BaAgB3S6 (Cc) by hybrid DFT (HSE06) → calculated least direct gap 3.43 eV, calculated band gap with spin-orbit coupling 3.30 eV
LaAg2Cl5 (C2/c) by hybrid DFT (HSE06) → calculated least direct gap 4.31 eV, calculated band gap with spin-orbit coupling 4.17 eV
NH4Fe(SO4)2 (R3) by hybrid DFT (HSE06) → calculated least direct gap 3.74 eV
K2LiRhH6 (P-3m1) by hybrid DFT (HSE06) → calculated least direct gap 4.46 eV, calculated band gap with spin-orbit coupling 4.37 eV
C10H21NO3 (P21) by hybrid DFT (HSE06) → calculated least direct gap 6.68 eV, calculated band gap with spin-orbit coupling 6.64 eV
anti-Ruddlesden-Popper Ca4Sb2O by GW (G₀W₀@r2SCAN) → calculated least direct gap 2.37 eV, quasiparticle weight at valence top 0.77, quasiparticle weight at conduction bottom 0.78, calculated band gap with spin-orbit coupling 1.96 eV, calculated least direct gap with spin-orbit coupling 2.20 eV
Na2SrNp2O7 (I4/mmm) by DFT (r2SCAN) → calculated least direct gap 0.87 eV, calculated band gap with spin-orbit coupling 0.37 eV
C28H24Cu2N6O12 (P-1) by hybrid DFT (HSE06) → calculated least direct gap 3.53 eV